DFT results

gas-phase oxidative addition Rh(C2H4)2(acac) + SiH4 → RhH(C2H4)2(SiH3)(acac), acac: acetylacetonate | ωB97X-D3(BJ) | entropy of activation at 298 K and 1 bar (singlet pathway, from separated reactants) -151.0 J/(mol K) | ΔE_ZPE (singlet TS minus separated reactants) 8.9 kJ/mol
adsorbed PH3 on a fluorinated α-Al2O3 (0001) surface carrying 15.3 bridging F atoms per nm², non-dissociative adsorption, θ = 0.73 nm⁻² | r2SCAN+rVV10 | nearest nonbonded approach of adsorbate P to surface F 3.08 Å | largest P-H bond length change upon adsorption 0.000 Å
Ru (0001), bare, trichloro(cyclopentadienyl)hafnium adsorbed on a full inhibitor layer of acetic acid (bound by AcOH → C2H3O2* + ½ H2; 7.6 per nm²), cell footprint 1.57 nm² | r2SCAN+rVV10 | d_min(Cl_molecule–H_inhibitor) 2.98 Å | Hf height of the precursor above the pristine layer's top heavy atom 4.1 Å | total Bader charge of the adsorbed molecule 0.00 e
clean RuAl(110) slab, surface Ru atom (bonded to 6 Al and 4 Ru, and to S and O of the adsorbate; 0.1 Å above the adsorbate-free surface's top heavy atom) beside reacted SOCl2 (split into OS (on Al and Ru) and 2 × Cl (on Al and Ru)), coverage = 1.00/nm2 | r2SCAN on r2SCAN+rVV10 geometries (remark: other products may be lower) | ground-state Bader charge of Ru -1.24 e | Bader atomic charge q(Ru) in the core-hole final state, hole charge counted -1.18 e
a 2-atom Ta cluster on monolayer 1T-HfS2, unreacted with the surface | rev-vdW-DF2 (remark: the same calculation in r2SCAN+rVV10 missed its lab check; rests on an intact structure that is metastable against reacting with the surface) | energy of the heaped or upright form less the flat-lying form 1.25 eV
TiI4 adsorbed on the Si-terminated C54-TiSi2(111) surface precovered with 8.8 Si atoms/nm², 1.36 nm² of surface per periodic cell | rev-vdW-DF2 (remark: this method missed its lab check on clean surfaces; an adsorbed state may be short-lived) | change in adsorbate binding energy from the clean surface (positive = weakened, negative = strengthened) 0.57 eV
reaction Ni(Cp)* + O* → Ni(cyclo[CCHCHCHCH])* + OH* on Ni(111) | optB88-vdW//rev-vdW-DF2 (remark: this method puts whole depositions too far uphill) | ΔrE for separately adsorbed species 0.36 eV
(11-20)-plane 180° domain wall of wz-Al0.667Yb0.333N, armchair IDB, one randomly generated alloy supercell, N = 240 sites | HSE06 on r2SCAN+rVV10 geometries (remark: not checked against measurements; the path didn't fully converge) | average barrier to domain-wall displacement by one step with the wall constrained to stay planar 167 mJ/m²